DFT results

antifluorite magnesium stannide(111), film thickness 7.9 Å by GGA-PBEsol (remark: doubtful: it includes the strain energy of another functional's geometry) => surface energy 0.51 J/m²